Within r2SCAN on HSE06 geometries, a defect pair of lithium replacing aluminum and lithium replacing aluminum in wurtzite AlN (charge -1, spin 1/2, about C1 symmetry, nucleus: N with 1 N at 1.40 Å, 1 Li at 1.95 Å and 2 Al at 1.95 Å, with the most spin) (remark: the ground state is unsure; in a test radical the isotropic part was over 25% off the all-electron value) is found to have an isotropic ¹⁴N hyperfine coupling a of 29.7 MHz and an axial ¹⁴N hyperfine coupling b (A∥ = a + 2b) of 23.4 MHz.